When an In atom (bonded to 5 O; to 6 O without the defect; 2.77 Å from the defect) at interstitial H (charge +1; as a hydroxyl; nearest metals In at 2.3 Å, In at 2.5 Å, In at 2.8 Å, In at 2.8 Å and In at 2.8 Å) in non-crystalline In-Ga oxide of metal composition In:Ga = 2:1 is calculated with DFT (r2SCAN) (remark: such values missed their lab check, which had only other elements; a learned potential made the glass), the ¹¹⁵In NQCC (C_Q) is -286 MHz and the asymmetry parameter of the nuclear quadrupole interaction is 0.51.